Simulation summary

With r²SCAN+rVV10 with HSE06 band edges, we obtain for Pbcn CaNb2O6(100) on I-42m Zr3GeO8(101) a valence band discontinuity ΔE_v (positive if higher in CaNb2O6) of 0.216 eV and a conduction band discontinuity ΔE_c (positive if higher in CaNb2O6) of -0.214 eV.

Calculations on a tetragonal CuGaSe2 (110)/tetragonal Na2HgO2 (110) heterostructure with r²SCAN+rVV10 with HSE06 band edges yield a valence band discontinuity ΔE_v (positive if higher in CuGaSe2) of 2.29 eV and a conduction band discontinuity ΔE_c (positive if higher in CuGaSe2) of 0.866 eV.

With r²SCAN+rVV10 with HSE06 band edges, we obtain for a cubic Cs2TeCl6 (100)/tetragonal Zr3GeO8 (001) heterostructure a valence band discontinuity ΔE_v (positive if higher in Cs2TeCl6) of 1.43 eV and a conduction band discontinuity ΔE_c (positive if higher in Cs2TeCl6) of -1.10 eV.

With r²SCAN+rVV10 with HSE06 band edges, we obtain for a monoclinic HfSe3 (001)/rhombohedral Al2O3 (01-12) heterostructure a valence band discontinuity ΔE_v (positive if higher in HfSe3) of 2.30 eV and a conduction band discontinuity ΔE_c (positive if higher in HfSe3) of -5.07 eV.

With r²SCAN+rVV10 with HSE06 band edges, we obtain for a cubic GaP (100)/tetragonal HfO2 (001) heterostructure a valence band discontinuity ΔE_v (positive if higher in GaP) of 4.07 eV and a conduction band discontinuity ΔE_c (positive if higher in GaP) of -0.0173 eV.

With r²SCAN+rVV10 with HSE06 band edges, we obtain for a hexagonal Si3N4 (11-20)/monoclinic SrNb2O6 (101) heterostructure a valence band discontinuity ΔE_v (positive if higher in Si3N4) of -0.953 eV and a conduction band discontinuity ΔE_c (positive if higher in Si3N4) of 0.327 eV.

Calculations on R-3m KBiS2(10-11) on Fd-3m Si(100), fit 3 with r²SCAN+rVV10 with HSE06 band edges yield a valence band discontinuity ΔE_v (positive if higher in KBiS2) of -1.64 eV and a conduction band discontinuity ΔE_c (positive if higher in KBiS2) of -1.06 eV.

With r²SCAN+rVV10 with HSE06 band edges, we obtain for an orthorhombic Mg2SiO4 (100)/cubic MgAl2O4 (111) heterostructure a valence band discontinuity ΔE_v (positive if higher in Mg2SiO4) of -1.27 eV and a conduction band discontinuity ΔE_c (positive if higher in Mg2SiO4) of -1.76 eV.

Calculations on an orthorhombic GdAlO3 (100)/cubic InP (110) heterostructure with r²SCAN+rVV10 with HSE06 band edges (remark: 4f levels left out) yield a valence band discontinuity ΔE_v (positive if higher in GdAlO3) of -2.68 eV and a conduction band discontinuity ΔE_c (positive if higher in GdAlO3) of 2.77 eV.

With r²SCAN+rVV10 with HSE06 band edges, we obtain for a hexagonal Si3N4 (10-10)/tetragonal CuInS2 (110) heterostructure a valence band discontinuity ΔE_v (positive if higher in Si3N4) of -1.18 eV and a conduction band discontinuity ΔE_c (positive if higher in Si3N4) of 3.42 eV.

With r²SCAN+rVV10 with HSE06 band edges, we obtain for a rhombohedral LiCoO2 (0001)/tetragonal SnO2 (101) heterostructure a valence band discontinuity ΔE_v (positive if higher in LiCoO2) of 1.60 eV and a conduction band discontinuity ΔE_c (positive if higher in LiCoO2) of 3.00 eV.

Calculations on a tetragonal Ba2PbO4 (001)/cubic AlAs (110) heterostructure with r²SCAN+rVV10 with HSE06 band edges yield a valence band discontinuity ΔE_v (positive if higher in Ba2PbO4) of -2.10 eV and a conduction band discontinuity ΔE_c (positive if higher in Ba2PbO4) of -1.67 eV.